Computed values

At the r²SCAN level, CdGeO$_3$ ilmenite shows a density of 6.83 g/cm³, an energy above competing phases of 12 meV/atom and a cohesive energy of 4.33 eV/atom. In experiments on CdGeO3 (diopside type, C2/c), the density is 5.7 g/cm³ (direct density measurement).

At the r2SCAN+rVV10 level, the SrPb$_2$Bi(061) surface (space group Cmcm) (remark: perhaps lowered by a distortion) shows a surface energy of 0.44 J/m2.

At the r²SCAN level, the (10-13) surface of Rh2HfSn (space group P63/mmc) shows a surface energy of 1.60 J/m2.

At the HSE06, as a correction to r2SCAN+rVV10 level, the (100) surface of Cs4MgS3 (space group P21) shows an ionisation energy by HSE06 at the most stable face of 3.10 eV and an electron affinity by HSE06 of -0.26 eV.